trigonal ScInPbI6 (space group P312, #149) by rSCAN (remark: doubtful: it includes the strain energy of another functional's geometry) → formation enthalpy -1.15 eV atom⁻¹
IrPd2Al4 (space group Cmmm) by r²SCAN → a-axis lattice constant 5.994 Å, b lattice parameter 8.436 Å, unit-cell edge length c 4.213 Å, density 7.998 g/cm3, ⟨dNN⟩ 2.584 Å
tetragonal ZrTiAg (space group P4/mmm, #123) by PBEsol → calculated band-gap energy 0.00 eV
Sn8Si7C (space group R3m) by optB88-vdW (remark: doubtful: it includes the strain energy of another functional's geometry) → formation enthalpy 0.36 eV atom⁻¹